Crystal, Space group, System, Functional, Remark, Substitution energy E_sub [eV]
Ti2WNb2C5, R3m, "Hf substituting for Nb (site 2 of 2), 1 in 8", r2SCAN+SOC, -, -0.80
rhombohedral La8SbP3Te4, "R-3m, #166", "As atom occupying a P lattice site (As_P), site fraction 1/6", vdW-DF, doubtful: it includes the strain energy of another functional's geometry, 0.14
orthorhombic BaSnO3, "Imma, #74", "Sr atom occupying a Ba lattice site (Sr_Ba), site fraction 1/6", r2SCAN, doubtful, 0.11
AgBC4N4, P-43m, "Se substituting for N, 1 in 16", PBEsol, -, 3.02